Calculated properties

formula, symmetry, theory, volume [Å³ per atom]
orthorhombic Tm2BaS4, Pnma, r2SCAN meta-GGA, 25
tetragonal Ti7HfBa8O24, I4mm, r2SCAN meta-GGA, 13
CuZnGaSe3, Cm, r2SCAN+rVV10, 22
rhombohedral AlNi3O6, R3, r2SCANh, 9